First-principles data

CoCu (11-20) surface in R-3m, 7.4 Å thick film by MEAM (force field) → surface energy 1.74 J/m2
dimolybdenum nitride (100) surface in Pmmn, 5.7 Å thick film by SevenNet-l3i5 (machine-learned potential) → surface energy 1.94 J/m2
CdPSb (100) surface in C2, 6.6 Å thick film by r²SCAN → surface energy 0.64 J/m2
GeNi5 (110) surface in Cmme, 8.1 Å thick film by HSE (remark: doubtful: it includes the strain energy of another functional's geometry) → surface energy 1.33 J/m2